Computed values

the gas-phase silylation Zn(CH3)2 + SiH4 → Zn(SiH3)(CH3) + CH4 by ωB97M-V//ωB97X-D3(BJ) (remark: not checked against measurements) → reaction free energy ΔG at 400 °C and 1 bar -38.6 kJ/mol
amorphous InZnO_x (In/Zn = 1/2), O atom (neighbours Zn at 1.96 Å (which has 4 O), Zn at 1.99 Å (4 O), In at 2.17 Å (6 O), In at 2.21 Å (5 O); 2.61 Å from the defect) at interstitial H (charge -1; as H on metal; nearest metals Zn at 1.8 Å, In at 2.0 Å, Zn at 2.8 Å, Zn at 3.0 Å and In at 3.0 Å) by LAK on r2SCAN geometries (remark: such values missed their lab check; a learned potential made the glass; usually not the lowest form at this charge; the sign means little, as η is near 1) → ¹⁷O quadrupolar coupling constant C_Q 1.54 MHz, quadrupole asymmetry parameter η 0.83
wurtzite AlN in P63mc, Ti on Al's site next to Zr on Al's site, charge -1, spin 1/2, about Cs symmetry, nucleus: Zr with 5 N at 2.09 to 2.59 Å, part of the defect and with the most spin by HSE06 (remark: hardly checked against measurements for such a metal; the ground state is unsure; much of the isotropic part may be the PAW potential's error; the isotropic part is numerically unsure by about 3 MHz; the orbital term is left out, and may be large; the isotropic part lacks core polarization) → isotropic hyperfine parameter a for zirconium-91 34.4 MHz
cubic InSb in F-43m, cleavage along the (111) plane, cleaved between atomic layers 2.84 Å apart, one surface In-terminated and the other Sb-terminated by r2SCAN → bonds cut per unit area of the cleavage plane 5.4 per nm², longitudinal elastic constant normal to the plane 82 GPa
Au at the Σ5 symmetric tilt grain boundary with [001] tilt axis and (210) GB plane in bcc Mo, area per solute atom of 0.89 nm² by RPBE (remark: the same calculation in r2SCAN missed its lab check) → segregation energy at the most stable site, relative to a substitutional site in bulk Mo (negative = favorable segregation) -1.29 eV
a-InGaZnO (In:Ga:Zn = 3:2:1), Zn atom (bonded to 4 O; 2.64 Å from the defect) at interstitial H (charge -1; as a hydroxyl; nearest metals Ga at 2.5 Å, In at 2.6 Å, Zn at 2.6 Å, Zn at 3.0 Å and In at 3.1 Å) by r2SCAN (remark: such values missed their lab check; a learned potential made the glass; it may ionize in a larger cell; metals trap two of the electrons, and in HSE06 such forms are almost never as stable as charge +1; includes a lasting rearrangement of the glass) → ⁶⁷Zn NQCC (C_Q) 27.0 MHz, quadrupole asymmetry parameter η 0.39
conversion of CH₃C(O)OOH and SiH₃(NH₂) to CH₃COOH and SiH₂(OH)(NH₂) in an aqueous medium, undissociated species, c = 1 mol/L, pure H2O as implicit solvent only by ωB97M-V/C-PCM//B3LYP-D4 (remark: checked against only a few measurements) → change in Gibbs energy on reaction at 25 °C -437.9 kJ/mol
adsorbate-free Rh(111) surface, ordered monolayer of C6H6O (R-OH → RO* + ½ H2, R = phenyl), areal density 3.22 nm⁻², 1-molecule supercell by rev-vdW-DF2 → average number of bonds formed with the substrate 2 per molecule, O–Rh adsorption bond length (O of the molecule, Rh of the surface) 2.06 Å, C–Rh adsorption bond length (C of the molecule, Rh of the surface) 2.21 Å
clean aluminum (111) surface, reaction InMe3 → InMe2* + Me* (dissociative adsorption), cell cross-section 1.10 nm² parallel to the surface by transition-state theory on r2SCAN+rVV10 (remark: this method missed its lab check on barriers) → log10(k/s⁻¹) from the adsorbed state at 100 °C 11.6, log10(k/s⁻¹) from the adsorbed state at 200 °C 11.8, log10(k/s⁻¹) from the adsorbed state at 300 °C 11.9, log10(k/s⁻¹) from the adsorbed state at 400 °C 12.0
SiHF₃ + H₂ → SiH₂F₂ + HF protolysis transition state in the gas phase, singlet PES by ωB97X-D3(BJ) → H-F distance (forming bond) 1.19 Å, Mayer bond order (MBO) of the H–F bond being formed 0.38
aqueous species Fe(C₂H₅O₇P₂)(H₂O)₄⁻, octahedral, quintet, ligand bound by 2 phosphoryl O, protonated at alcohol O and phosphoryl O; ligand, in any protonation state: 1-hydroxyethane-1,1-diphosphonate by ωB97M-V/SMD//B3LYP-D4 with no outer waters → HOMO energy -8.152 eV, LUMO energy level (E_LUMO, potentially a diffuse state) 0.626 eV, solvation free energy (continuum model) -458.3 kJ/mol, μ (center-of-mass origin) 21.80 D
cubic InP in F-43m, P_In–Be_In center, net charge +1 e by r2SCAN → QTAIM charge of a single In atom 6.2 Å away from the defect centre 0.82 e